{"formula": "Si replacing Ga, plus added H, near the interface of an amorphous SiO2 layer on amorphous InGaZnO4", "case": "2.5 Å into the amorphous InGaZnO4 from interface 1", "xc": "HSE06", "remark": "one site in one model", "total spin magnetic moment (q = +2) [μB]": 0.00}